PBE gives α-Si₃N₄ in P31c (6 GPa) a volume change of -2.575 %.
PBE+D3(BJ) predicts that AlVO₂Se₂ in P6̄m2 (6 GPa) has a volume change of -7.628 %.
LDA predicts that BeAl in P6̄m2 (12 GPa) has a volume change of -9.506 %.
PBEsol gives PbSnSe₂ in R3̄m (8 GPa) a volume change of -10.82 %.
PBEsol gives CuInC₂O₆ in R3̄ (3 GPa) a volume change of -2.931 %.
PBEsol predicts that SrFe₂ZrO₆ in P4/mmm (16 GPa) has a volume change of -7.093 %.
PBEsol gives TaSbO5 in I4mm (at 3 GPa) a volume change of -2.354 %.
PBE gives rhombohedral BiFeO₃ in R3c (5 GPa) a volume change of -4.530 %.
PBE gives Ba₂ZrSnO₆ in P4/mmm (12 GPa) a volume change of -6.869 %.
PBE gives LaHf3Bi5 in P-62m (at 4.5 GPa) a volume change of -10.09 %.
r2SCAN gives HfSiO₄ in P4̄2₁m (5 GPa) a volume change of -1.902 %.
PBE gives AlB₃N₄ in R3m (1.5 GPa) a volume change of -0.502 %.
PBE gives Ge₃Si₇ in R3m (3 GPa) a volume change of -3.403 %.
rev-vdW-DF2 predicts that Si₂CSn in R3m (2 GPa) has a volume change of -3.064 %.
r2SCAN predicts that In₃Te₂S in I4/mmm (1.5 GPa) has a volume change of -2.856 %.
PBEsol predicts that Ga₂AlN₃ in P3m1 (12 GPa) has a volume change of -5.375 %.
r2SCAN gives In₂GaAlS₆ in P6̄m2 (0.5 GPa) a volume change of -0.579 %.
rev-vdW-DF2 gives SnReS₄ in P3m1 (0.5 GPa) a volume change of -1.387 %.
r2SCAN gives V₂MoS₆ in P4₂/mnm (5 GPa) a volume change of -3.909 %.
rev-vdW-DF2 gives WMoSeTe3 in P3m1 (at 1 GPa) a volume change of -2.352 %.
PBE gives PdAg₄Cd₂In in R3̄m (6 GPa) a volume change of -5.958 %.
PBE gives LaInSb in I41md (at 1 GPa) a volume change of -2.118 %.
PBE gives Ti₃Ta₂Nb₂N₇ in R3m (6 GPa) a volume change of -1.921 %.
PBE+D3(BJ) predicts that MgSn3Cd2O6 in P4mm (at 4.5 GPa) has a volume change of -9.807 %.